r2SCAN+rVV10 gives tetragonal (P42/nmc) Hf0.5Zr0.5O2 with Sc on 12.5% of the cation sites and compensating vacancies on 3.12% of the O sites (clamped to the polar phase's (001) plane at -2% biaxial strain, in its own lowest orientation, one quasi-random Hf14Zr14Sc4O62 cell) (remark: this method missed its lab check) a mean strain-clamped static permittivity, electronic plus ionic of 38.3, a static ε$_r$ normal to the film (constant strain, C$_4$ axis along the film normal) of 19.7, a minimum principal static dielectric constant (clamped, constant strain) of 19.7, an intermediate principal static dielectric constant at constant strain of 41.0 and a maximum principal static dielectric constant, strain-clamped of 54.1.

ωB97M-V//ωB97X-D3(BJ) predicts that gaseous WCl5(OMe2) (name: pentachloro(dimethyl ether)tungsten) has a W 5d component of the MO hosting the attached electron after geometry relaxation of the anion of 67 %, a Cl 3p component of the MO hosting the attached electron after geometry relaxation of the anion of 29 % and an RMS orbital radius of the additional electron in the relaxed negative ion of 1.7 Å.

LDA + Landauer transport gives the Σ59 (7-13)[11-2] symmetric tilt grain boundary in CsCl-type RuAl (remark: the same calculation in r2SCAN missed its lab check on pure metals' clean boundaries; its magnetic state is unsure) an area-specific resistance of 1.00 fΩ m², an electron reflection coefficient R (mean) of 57.2 % and an area-normalized Landauer conductance of 0.5715 ×10¹⁵ S/m².

rev-vdW-DF2//r2SCAN+rVV10 gives the reaction In* + GeCl4(g) → [1 Ge in In's place, with 1 Cl adsorbed]* + InCl3(g) at a top In atom (originally bonded to 5 O) on adsorbate-free In$_2$O$_3$(111) (bixbyite) (periodic surface cell, 1.78 nm² in area) (remark: not checked against measurements) a reaction energy of the conversion of -0.82 eV.

rev-vdW-DF2 predicts that the reaction Ti(N(CH3)2)4* → Ti(N(CH3)2)3* + N(CH3)2* on Si-terminated C54-TiSi2(111) precovered with 8.8 Si per nm² (slab area 1.82 × 10⁻¹⁴ cm² per cell) (remark: this method missed its lab check on clean surfaces' barriers; the barrier may be far too high, as the path may not begin at the reactant's lowest pose; the search may have missed a lower arrangement of the layer; the clean surface was searched harder than the layer; DFT didn't follow the whole path; it binds differently on the clean surface; the clean surface's cell may differ in width) has a TS energy shift, covered minus clean surface, gas-referenced of 0.72 eV.

LDA predicts that wurtzite-structure AlN containing 4.17 at.% boron and 4.17 at.% gadolinium relative to total cations (zero pressure, one Al$_{44}$B$_2$Gd$_2$N$_{48}$ SQS, single-domain state) (remark: not checked against measurements) has a C$_{11}$ of 371 GPa, a C$_{12}$ of 144 GPa, a C$_{13}$ of 120 GPa, a C$_{33}$ of 356 GPa and a C$_{44}$ of 107 GPa.

r2SCAN+rVV10 predicts that a Ge dangling bond back-bonded to three Ge atoms near the GeO$_2$/Ge(001) interface (0.9 Å into the Ge from interface 1, total charge 0, reaction: Ge• + HF → Ge-F + H) (remark: one path at one site in one model; a route with other bond changes is lower; may include a change elsewhere in the stack; not checked against measurements) has an apparent reaction barrier measured from the isolated neutral dangling bond and gaseous HF of 1.36 eV.

HISS predicts that an O vacancy near the interface of amorphous HfO2 on amorphous InGa3Zn2O8 (2.5 Å into the amorphous InGa3Zn2O8 from interface 1, total charge 0, reaction: the O vacancy + H2 → 2 H on its cations) (remark: one path at one site in one model; not checked against measurements) has an initial-state energy relative to the isolated neutral site and gas-phase H$_2$ of 0.40 eV, an E$_{TS}$ relative to neutral site + H$_2$(g) of 1.80 eV and a ΔE$_{FS}$ vs. neutral site + H$_2$(g) of 0.26 eV.

HSE06 ΔSCF on r2SCAN geometries gives a Zn atom (neighbours O at 1.98, 2.00, 2.02, 2.08 and 2.11 Å; nearest metal Ga at 2.79 Å) in amorphous oxide with a metal composition of In:Ga:Zn = 3:1:1 (quenched, defect-free, sample ID 2) (remark: not checked against measurements; a learned potential made the glass) a core-electron binding energy shift ΔCEBE of Zn 2p from the Zn mean in the defect-free film of -0.19 eV.

HSE06 on r2SCAN+rVV10 geometries predicts that O-deficient, Ba-doped monoclinic Hf$_{0.5}$Zr$_{0.5}$O$_2$ (P21/c), 9.38% of cation sites holding Ba and 4.69% of O sites empty for charge neutrality (fully relaxed, single Zr$_{15}$Hf$_{14}$Ba$_3$O$_{61}$ SQS) (remark: not checked against measurements) has a theoretical E$_{gap}$ (counting any defect levels) of 5.20 eV.

CCSD(T)//ωB97X-D3(BJ) gives the electron-induced dipolar dissociation of gaseous Ta(O)H into O⁻ and TaH⁺ (remark: not checked against measurements; a ground state's spin is unsure) a reaction threshold energy from thermochemistry at 0 K of 13.92 eV.

PBE0-D3(BJ)/SMD//B3LYP-D4 gives the aqueous GeCl$_3$-OGeH$_3$ + HF$_2$⁻ reaction (Ge–O cleavage, GeO$_2$ cluster model) (explicit solvation by 3 further H2O, 1 mol dm⁻³ etchant, by an associative mechanism) (remark: this method missed its lab check; rough, as its top isn't a saddle) a free energy of activation ΔG$_{act}$ (25 °C, max. rise from reactants or any prior minimum) of 43.5 kJ mol⁻¹ and a common logarithm of the transition-state theory (TST) rate per bond per second in 1 molar etchant at 25 °C of 5.2.

HSE06 gives a Mn atom occupying a Si lattice site in β-trisilicon tetranitride (charge -2, spin 5/2, about Cs symmetry, nucleus: Si with 4 N at 1.64 to 1.75 Å, 2.94 Å from the atom with the most spin, mean of 3 alike) (remark: the isotropic part lacks core polarization) a ²⁹Si principal hyperfine coupling constant (smallest in magnitude) of -2.79 MHz, a middle principal silicon-29 HFC value by magnitude of -3.10 MHz and a largest-magnitude principal component of A(²⁹Si) of -4.49 MHz.

rev-vdW-DF2 predicts that the surface reaction CH$_2$CCHC_ads → CHCCHC_ads + H_ads on single-crystal Ru(10$\bar{1}$1) has a TS C···H distance (bond cleavage) of 1.54 Å, a transition-state imaginary-mode wavenumber with immobile slab atoms, sign dropped of 811 cm^-1, a total net Bader charge of the adsorbed species in the TS geometry of -1.04 e and a zero-point vibrational energy correction to the forward reaction barrier of -0.15 eV.

LAK on r2SCAN geometries gives an In atom (bonded to 5 O; to 6 O without the defect; 2.29 Å from the defect) at an O vacancy (charge +2; the missing O was bonded to 1 In and 2 Ga; nearest metals Ga at 1.8 Å, In at 2.3 Å, Ga at 2.7 Å, Ga at 2.8 Å and In at 3.2 Å) in amorphous oxide of In and Ga in the atomic ratio 1:1 (remark: such values missed their lab check, which had only other elements; a learned potential made the glass; includes a lasting rearrangement of the glass) a ¹¹⁵In NMR quadrupolar coupling parameter C_Q of 366 MHz.

HSE06 on r2SCAN+rVV10 geometries gives scandium on the lithium sublattice at the 180-degree (11$\bar{2}$0) domain wall in R3c-phase LiNbO$_3$ (Y wall, defect charge +2 e, site (0.25, 0.25, 0.25) of the paraelectric rhombohedral parent cell, A$_{wall}$ = 82 Å² per defect) (remark: not checked against measurements) an activation energy for motion of an equal area of pristine domain wall of 0.219 eV.